## sublimation reaction 1/2 Pt₂(CO)₂Cl₄(s) = PtCCl₂O(g), molecular crystal, space group P42/m, Z = 2 in the primitive cell
r2SCAN-D4//rev-vdW-DF2 results
remark: the same calculation in rev-vdW-DF2 missed its lab check on differences between like compounds
electronic energy change on sublimation (no vibrational terms): 161.8 kJ/mol
Δ_subH at 298 K: 156.3 kJ/mol